Computed values

Task: estimate the HSE06 result for BaLaMgTaO6 (space group P2_1/m, no. 11).
Answer: calculated direct band gap 5.67 eV

Task: estimate the r²SCAN+rVV10 with independent particles and G0W0's gap result for Cs2SnI2Br4 (space group I4/mmm, no. 139) (gap: G0W0, wavelength: 450, thickness: 500).
Answer: polarization-dependent absorption edge shift 0.06 eV, abs. coeff. (450 nm) 0.03 per μm, maximum theoretical power conversion efficiency (PCE) of a solar absorber layer 500 nm thick 3.6 % and high-frequency dielectric constant ε_∞ in the independent-particle approximation 3.58

Task: estimate the HSE06 result for Lu2InF7 (space group Cmm2, no. 35).
Answer: formation energy per atom -3.7 eV/atom

Q: What does r²SCAN+U give for Ba3Fe4O9 (space group Cm, no. 8)?
A: The formation energy per atom is -2.2 eV/atom.

Task: estimate the r²SCAN result for CeRh2Ge2 (space group I4/mmm, no. 139).
Answer: magnetic moment 0.0 μB per atom

Q: What does r²SCAN give for CsPdPb4 (space group I4/mcm)?
A: The formation energy per atom is -0.3 eV/atom.

Task: estimate the r²SCAN+D3 result for silane (space group P2_13, no. 198).
Answer: magnetic moment 0.0 μB per atom

Task: estimate the r²SCAN result for Sc4OsC4 (space group Pmmm, no. 47).
Answer: calculated energy gap 0.0 eV

Q: What does r²SCAN+rVV10 give for CaCo3Cu2As3 (space group Cmcm, no. 63)?
A: The formation energy per atom is -0.3 eV/atom.

Task: estimate the HSE06 result for W3Te2SeS3 (space group Cm, no. 8).
Answer: calculated energy gap 1.2 eV

Task: estimate the r²SCAN result for gadolinium oxyhydride (space group R-3m, no. 166).
Answer: ρ_calc 7.26 g/cm3, decomposition energy ΔE_d (compound minus competing phases) 12 meV per atom and cohesive energy (E_coh) 5.46 eV/atom

Task: estimate the r²SCAN+rVV10 result for Ba2RhTaSe6 (space group P-3m1, no. 164).
Answer: formation energy per atom -1.4 eV/atom

Task: estimate the harmonic phonons (r²SCAN+rVV10, with PBEsol+U's Born charges) result for TlCoMn3O8 (space group R-3m).
Answer: minimum optical phonon frequency at q = 0 (r2SCAN, imaginary given as negative) 29 cm^-1, highest zone-centre mode frequency from r²SCAN, neglecting LO–TO splitting 632 cm^-1, DFT (r2SCAN) frequency of the lowest-lying period-doubling lattice mode (imaginary taken as negative) 20 cm^-1, r2SCAN most negative phonon frequency (0 if no imaginary modes) 0 cm^-1, highest phonon frequency calculated with r2SCAN 671 cm^-1 and r²SCAN mean phonon frequency 408 cm^-1

Task: estimate the r²SCAN result for CdAu(CN)3 (space group P2_1/m, no. 11).
Answer: magnetic moment 0.0 μB per atom

Q: What does HSE06 (with PBE's spin-orbit coupling added) give for ZrRhBi (space group F-43m) (gap: HSE06, wavelength: 589, thickness: 500)?
A: The calculated offset of the smallest direct gap above the band gap in the presence of spin-orbit interaction is 0.51 eV.

Task: estimate the r²SCAN+rVV10 result for Ni2FeCl7 (space group P1, no. 1).
Answer: magnetic moment 0.4 μB per atom